Crystal & Space group & Method & E$_f$ [eV per atom] \\
\hline
Mn2Co2AlIn3 & Fmmm & DFT (PBE) & 0.1 \\